ordered Sc0.5In0.5N [Pmn21, orthorhombic]
functional: WC
direction-averaged hole mass mh (harmonic mean): 1.099 mₑ

ordered Ge0.125Si0.875 [Amm2, orthorhombic], (100) plane strained biaxially by +1%
functional: optB86b-vdW
calculated direct gap Eg,dir: 0.541 eV

ordered Ge0.5Si0.5O2 [P-421m, tetragonal], (100) plane strained biaxially by +1.2%
functional: GGA-PBEsol
unit cell dimension c: 5.663 Å
density ρ: 5.180 g/cm3
mean distance to the closest neighbouring atom: 1.812 Å
shortest Si nearest-neighbour distance: 1.795 Å
longest Si–X distance (X = first-shell neighbor): 1.845 Å
perpendicular strain ε⊥ along the (100) normal: -1.225 %

Pt5RuGe2Si [Pm, monoclinic], (100) plane strained biaxially by -2%
functional: GGA-PBE
atomic volume: 15.3 Å3/atom

rocksalt germanium carbide
functional: GFN1-xTB (tight binding)
atomic volume: 10.6 Å3/atom

Mn6IrNiN2 [P4/mmm, tetragonal], at a pressure of 10 GPa
functional: LDA
atomic volume: 9.5 Å3/atom

MgCr2S4 [Fd-3m]
functional: LDA
magnetic moment: 0.86 μ_B/atom

InAlNSb [P3m1, trigonal], +1% [0001] uniaxial strain
functional: LDA
DOS within ~0.2 eV of EF: 0.240 states/eV per atom
E_strained − E_unstrained: 0.942 meV/atom
uniaxial stress (tension positive): 1.307 GPa

TaSi2CGe2 [P3m1], on the lattice of PbSi2CGe2
functional: GGA-PBEsol
DOS within ~0.2 eV of EF: 0.463 states/eV per atom

Mo2Se2TeS, 2D slab, ε_biax = +1.5% in plane
functional: GGA-PBE
mean distance to the closest neighbouring atom: 2.558 Å
height difference Δz between the highest and lowest atoms: 3.769 Å
shortest Te nearest-neighbour distance: 2.796 Å
longest Te–X distance (X = first-shell neighbor): 2.820 Å

Hf2ZrTiS2Se6 [Cm, monoclinic], (100) plane strained biaxially by +0.75%
functional: rev-vdW-DF2
DOS within ~0.4 eV of EF: 0.183 states/eV per atom
E_strained − E_unstrained: 0.939 meV/atom
avg. in-plane stress (+ = tension): 0.958 GPa

SrHg2Si2 [I4/mmm, tetragonal]
functional: GGA-PBE
atomic volume: 23.5 Å3/atom